Calculations on free holes in Sr2LiSiO4F (P21/m) with r²SCAN with spin–orbit coupling yield a Seebeck coefficient α for a doping density of 1e+18/cm³ at 600 K of 761 μV/K, a Seebeck coefficient α for a doping density of 1e+19/cm³ at 600 K of 563 μV/K, a Seebeck coefficient α for a doping density of 1e+20/cm³ at 600 K of 366 μV/K and a Seebeck coefficient α for a doping density of 1e+21/cm³ at 600 K of 179 μV/K. With HSE06 with spin–orbit coupling, we obtain for n-type carriers in CdCuAgGeSe4 (I-4) a Seebeck coefficient α for a doping density of 1e+18/cm³ at 600 K of -292 μV/K, a Seebeck coefficient α for a doping density of 1e+19/cm³ at 600 K of -126 μV/K and a Seebeck coefficient α for a doping density of 1e+20/cm³ at 600 K of -50 μV/K. With r²SCAN with spin–orbit coupling, we obtain for free holes in Zn2TeSe (P-4m2) a Seebeck coefficient α for a doping density of 1e+18/cm³ at 600 K of 543 μV/K, a Seebeck coefficient α for a doping density of 1e+19/cm³ at 600 K of 350 μV/K, a Seebeck coefficient α for a doping density of 1e+20/cm³ at 600 K of 185 μV/K and a Seebeck coefficient α for a doping density of 1e+21/cm³ at 600 K of 72 μV/K. With r²SCAN with spin–orbit coupling, we obtain for n-type carriers in cubic antiperovskite BiSr3N (remark: The undoped crystal's own electrons and holes change the coefficient by 10 μV/K or more up to 10¹⁸ per cm³ at 600 K and up to 10¹⁹ at 900 K, and the second set's often at heavier doping and lower temperature too. Those values hang on the gap, and on giving electrons and holes the same relaxation time. r2SCAN usually makes a gap too narrow. HSE06 gives these bands a gap of 0.58 eV) a Seebeck coefficient α for a doping density of 1e+18/cm³ at 600 K of -263 μV/K, a Seebeck coefficient α for a doping density of 1e+19/cm³ at 600 K of -298 μV/K and a Seebeck coefficient α for a doping density of 1e+20/cm³ at 600 K of -135 μV/K.